Crystal & Space group & Case & Theory & Remark & Result \\
\hline
Ca$_4$S$_3$ & R$\bar{3}$m, No. 166 & - & r2SCAN+D3(BJ)-ATM & - & density of states within about 0.2 eV of the Fermi energy 0.173 states/eV per atom \\
Y$_2$IrSi$_2$ & P4/mbm, No. 127 & (100) surface plane, 12.9 Å thin film & r2SCAN+SOC & - & density of states within about 0.2 eV of the Fermi energy 0.573 states/eV per atom \\
CaPdAuGa$_2$ & P4/nmm, No. 129 & - & MS0 & - & density of states within about 0.2 eV of the Fermi energy 0.432 states/eV per atom \\
Y5PdTe4 & I4/m & (110) surface, 13.4 Å film & PBEsol & - & density of states within about 0.2 eV of the Fermi energy 0.772 states/eV per atom \\
SmCoGe & Pnma, No. 62 & (100) surface plane, 10.9 Å thin film & PBEsol & - & density of states within about 0.2 eV of the Fermi energy 3.470 states/eV per atom; electron spin polarization in an energy window around E$_F$ 86.15 %; maximum local spin moment 5.586 μB \\
V$_2$O$_3$ & C2/m, No. 12 & (100) surface plane, 5.0 Å thin film & HSEsol & - & density of states within about 0.2 eV of the Fermi energy 0.246 states/eV per atom \\
In$_5$Bi & R32, No. 155 & (10$\bar{1}$0) surface plane, 6.6 Å thin film & r2SCAN+SOC & doubtful: the cells may differ in a second way, such as a distortion that only some of them made, so their differences needn't come from the stated change & density of states within about 0.2 eV of the Fermi energy 0.415 states/eV per atom \\
La$_6$RhCo$_2$ & P$\bar{3}$1m, No. 162 & (11$\bar{2}$0) surface plane, 13.9 Å thin film & r2SCAN+rVV10 & - & density of states within about 0.2 eV of the Fermi energy 0.982 states/eV per atom \\
VFeGa & I4mm, No. 107 & - & HSE06 & - & density of states within about 0.2 eV of the Fermi energy 0.297 states/eV per atom; average v$_F$ 3.164 10⁵ m/s \\
HfPdZn$_2$ & F$\bar{4}$3m, No. 216 & (110) surface plane, 8.9 Å thin film & LDA & - & density of states within about 0.2 eV of the Fermi energy 0.676 states/eV per atom \\
MnAl6Si2 & P-62m & (10-10) surface, 5.9 Å film & BEEF-vdW & - & density of states within about 0.2 eV of the Fermi energy 0.384 states/eV per atom; maximum local spin moment 1.237 μB \\
WB2 & R-3m & - & BLYP & - & density of states within about 0.2 eV of the Fermi energy 0.303 states/eV per atom \\